Simulation summary

When the fragmentation of adsorbed SiBrCH3 into CH3 and SiBr adspecies on Si-terminated Mo5Si3(110) is calculated with optB88-vdW//rev-vdW-DF2 (remark: the same calculation in rev-vdW-DF2 missed its lab check), the activation barrier from the adsorbed reactant is 1.65 eV.
We ran LDA on perovskite NaTaO3 ((110) film at 0% biaxial strain, space group P-1, pseudocubic axes a ≤ b, single domain at 0 K and fixed strain) (remark: the same calculation in r2SCAN+rVV10 missed its lab check; the soft mode is very sensitive to the pseudopotentials) and found that its mean static permittivity is 113, its static permittivity normal to the film is 115, its static permittivity along a is 109, its static permittivity along b is 116 and its static permittivity along c is 114.
We ran r²SCAN on HSE06 geometries on substitutional Pd on the Hf site (Pd(Hf)) in baddeleyite-type HfO2 (charge -1, spin 1/2, about C1 symmetry) and found that its net spin on all the Hf atoms is 0.03 electrons, its net spin on all the O atoms is 0.33 electrons and its net spin on all the Pd atoms is 0.65 electrons.
We ran r²SCAN + T-matrix and Boltzmann transport on interstitial Ni in beta-Ga2O3 (C2/m) (charge +2, 2 unpaired electrons, no free-carrier scattering, 1e20 defects/cm³) (remark: this method missed its lab check on dopants that give free carriers; the defect's scattering is probably a little low; leaves out scattering by the defect's spin or reorientation) and found that its mean phonon-defect scattering rate (1.5 THz) is 4.4 ns⁻¹, its mean phonon-defect scattering rate (2 THz) is 19 ns⁻¹, its mean phonon-defect scattering rate (3 THz) is 130 ns⁻¹, its mean phonon-defect scattering rate (4 THz) is 140 ns⁻¹ and its mean phonon-defect scattering rate (6 THz) is 140 ns⁻¹.
When a Zn atom (bonded to 4 O at 1.90 to 2.05 Å) (the lower in coupling of 2 such) in amorphous In-Zn oxide (In:Zn = 1:3) (defect-free, quenched sample 6) is calculated with r²SCAN with semicore states (remark: such values missed their lab check; a learned potential made the glass), the quadrupole coupling C_Q of ⁶⁷Zn is 17.0 MHz.
We ran transition-state theory on RPBE//r²SCAN+rVV10 on the reaction O-SnCl3* + H2O → O-SnCl2(OH)* + HCl (co-reactant's ligand exchange; following O-H* + SnCl4 → O-SnCl3* + HCl; the grafted Sn is bonded to one O of the surface) on (101)-oriented alpha-cristobalite SiO2 with a silanol number of 4.9 OH/nm2 (all single silanols) (1.63 nm² cell) (remark: r2SCAN+rVV10 missed its lab check on barriers) and found that its log10 of the rate of crossing the barrier in s⁻¹ (from the gas at 1 Torr, per free site, 200 °C) is -0.7, its log10 of the rate of crossing the barrier in s⁻¹ (from the gas at 1 Torr, per free site, 300 °C) is -0.3, its log10 of the rate of crossing the barrier in s⁻¹ (from the gas at 1 Torr, per free site, 400 °C) is -0.1, its log10 of the rate constant of crossing the barrier in s⁻¹ (from the adsorbed state, 100 °C) is 2.0, its log10 of the rate constant of crossing the barrier in s⁻¹ (from the adsorbed state, 200 °C) is 4.1 and its log10 of the rate constant of crossing the barrier in s⁻¹ (from the adsorbed state, 300 °C) is 5.5.
When substitutional Be (Be(C)) in diamond (C) (charge 0, spin 1, about Cs symmetry, nucleus: C with 3 C at 1.49 to 1.52 Å and 1 Be at 1.64 Å, 2.74 Å from the atom with the most spin) is calculated with DD-PBE0 on HSE06 geometries, the isotropic ¹³C hyperfine coupling a is 16.2 MHz, the axial ¹³C hyperfine coupling b (A∥ = a + 2b) is 9.37 MHz and the net spin on the atom (in its Voronoi cell) is 0.149 electrons.
We ran r²SCAN + a Boltzmann size-effect model on the niobium boride Nb5B6 (Cmmm) ((100) top surface, current in that plane and perpendicular to [001], single crystal with fully diffuse surfaces, with the a axis shorter than b) (remark: not checked against measurements; its bulk resistivity comes from a calculation that missed its lab check) and found that its thin-film resistivity at 295 K (5 nm thick) is 22.5 μΩ cm, its thin-film resistivity at 295 K (10 nm thick) is 17.4 μΩ cm and its thin-film resistivity at 295 K (20 nm thick) is 14.7 μΩ cm.